First-principles data

Task: estimate the r²SCAN+rVV10 result for stannite-type CdCu2GeTe4.
Answer: pressure dependence ∂νi/∂P of the highest-frequency vibration 5.9 cm-1/GPa, Grüneisen constant of the highest-frequency vibration 1.41, γ_min for phonon modes with ω ≥ 50 cm-1 -0.3 and bulk modulus B 54 GPa